DFT results

## tetragonal MnCrAl in P4/nmm, No. 129
PET-OMat-S (machine-learned potential) results
remark: without LO-TO splitting
top optical phonon: 374 cm⁻¹

## tetragonal MoRh3Al2 in P4/mmm, No. 123
SevenNet-l3i5 (machine-learned potential) results
remark: without LO-TO splitting
top optical phonon: 346 cm⁻¹

## cubic calcium metasilicate perovskite in Pm-3m, No. 221, +2% strain along [001], no Poisson relaxation
MACE-MPA-0+D3(BJ) (machine-learned potential) results
remark: without LO-TO splitting
top optical phonon: 727 cm⁻¹

## tetragonal CaFe2Al3 in P4/mmm, No. 123
HSE06 hybrid DFT results
remark: without LO-TO splitting
top optical phonon: 346 cm⁻¹

## triclinic CaBr3 in P-1, No. 2, cell parameters taken from SrBr3
DFT (PBEsol) results
remark: without LO-TO splitting
top optical phonon: 208 cm⁻¹

## monoclinic tungsten diarsenide in C2/m, No. 12
DFT (PBEsol) results
remark: without LO-TO splitting
top optical phonon: 296 cm⁻¹

## CdHg4Zn3S8 in R3m
Stillinger-Weber (force field) results
remark: without LO-TO splitting
top optical phonon: 446 cm⁻¹

## cubic NbNiSn in F-43m, No. 216
r2SCAN meta-GGA results
remark: without LO-TO splitting
top optical phonon: 219 cm⁻¹

## hexagonal GaAl2P3 in P6_3mc, No. 186
r2SCAN meta-GGA results
remark: without LO-TO splitting
top optical phonon: 484 cm⁻¹

## MgAg2SnS4 in P-42m, -2% biaxial strain in the (001) plane
DFT (PBEsol) results
remark: without LO-TO splitting
top optical phonon: 357 cm⁻¹

## tetragonal LaRh2Si2C in I4/mmm, No. 139
DFT (PBEsol) results
remark: without LO-TO splitting
top optical phonon: 1053 cm⁻¹

## tetragonal ZrMg2Ga in I4/mmm, No. 139, cell parameters taken from ZrIn2Ga
HSEsol results
remark: without LO-TO splitting
top optical phonon: 296 cm⁻¹

## LiAuCl2 in I-42d
r2SCAN meta-GGA results
remark: without LO-TO splitting
top optical phonon: 355 cm⁻¹

## tetragonal YCu4Zn2 in I4/mmm, No. 139, (001) in-plane biaxial strain of +2.25%
DFT-LDA results
remark: without LO-TO splitting
top optical phonon: 323 cm⁻¹

## orthorhombic YPt in Cmcm, No. 63
r2SCAN meta-GGA results
remark: without LO-TO splitting
top optical phonon: 171 cm⁻¹

## hexagonal InVSe2 in P-6m2, No. 187
HSE06 hybrid DFT results
remark: without LO-TO splitting
top optical phonon: 400 cm⁻¹

## orthorhombic Ba2Au4ZnGaIn2 in C222, No. 21, +2% (001) biaxial strain, out-of-plane dimension fixed
DFT (PBEsol) results
remark: without LO-TO splitting
top optical phonon: 144 cm⁻¹

## L12 PdCu3
HSE06 hybrid DFT results
remark: without LO-TO splitting
top optical phonon: 227 cm⁻¹

## chalcopyrite MgSnP2, +3.6% strain along [110], no Poisson relaxation
r2SCAN meta-GGA results
remark: without LO-TO splitting
top optical phonon: 345 cm⁻¹

## tetragonal Ag2HOCl in P4mm, No. 99
rVV10 results
remark: without LO-TO splitting
top optical phonon: 3572 cm⁻¹

## tetragonal B4P2BiSb in P-4m2, No. 115
HSE06 hybrid DFT results
remark: without LO-TO splitting
top optical phonon: 727 cm⁻¹

## cubic Be2RuH6 in Fm-3m, No. 225
PET-OMAD-S (machine-learned potential) results
remark: without LO-TO splitting
top optical phonon: 2207 cm⁻¹

## chalcopyrite MgSiAs2 in I-42d
r2SCAN meta-GGA results
remark: without LO-TO splitting
top optical phonon: 393 cm⁻¹

## BaZrAs2O8 in C2/m
DFT (PBEsol) results
remark: without LO-TO splitting
top optical phonon: 927 cm⁻¹